Q: What does r2SCAN give for a neutral Y vacancy (site 2 of 3) in triclinic yttrium ruthenium iodide (Y6RuI10) (P-1, no. 2) (34-site supercell, all Δμ = 0 relative to the elemental phases)?
A: The formation enthalpy is 1.90 eV.

Q: What does HSE12 give for In substituting for vanadium in monoclinic barium vanadium sulfide (Ba2VS4) (P21/m, no. 11) (1 of 4 replaced) (remark: doubtful: the cell isn't fully relaxed)?
A: The density of states within about 0.4 eV of the Fermi energy is 0.000 states/eV per atom, the net spin magnetic moment per cell is 2 μ_B and the largest atomic spin magnetic moment is 0.953 μ_B.

Q: What does PBEsol+SOC give for C substituting for N (next to 1 Ge, 1 Hf and 2 Si) in monoclinic HfGe3Si2N8 (C2/m, no. 12) (1 of 16 replaced)?
A: The net spin magnetic moment per cell is 0.933 μ_B, the largest atomic spin magnetic moment is 0.304 μ_B and the largest orbital moment magnitude on any atom is 0.003 μ_B.

Task: estimate the PBEsol result for As substituting for Se (site 2 of 4) in CdZn5S2Se4 (P1) (1 in 8) (remark: doubtful: the moment doesn't fit the electron count, so bands are partly filled on this k-mesh).
Answer: net spin magnetic moment per cell 0.513 μ_B and largest atomic spin magnetic moment 0.113 μ_B

Q: What does r2SCAN give for a neutral Ca vacancy in triclinic CaCO3 (calcium carbonate) (P-1, no. 2) (30-site supercell)?
A: The net spin magnetic moment per cell is 2 μ_B and the largest atomic spin magnetic moment is 0.239 μ_B.

Task: estimate the HSE06 result for Zr substituting for Ti (11-fold site) in Ti2Si3 (Fmmm) (1 in 12).
Answer: density of states within about 0.4 eV of the Fermi energy 0.241 states/eV per atom

Task: estimate the HSE06 result for the rhombohedral intermetallic Ag3Cu2Al3 (11-20) surface (R3m, no. 160) (d_slab = 7.1 Å).
Answer: work function φ 4.06 eV

Q: What does r2SCAN give for orthorhombic cesium copper silver oxide (Cs4Cu3AgO4) (Fmm2, no. 42)?
A: The conduction-band effective mass is 0.40 m_e.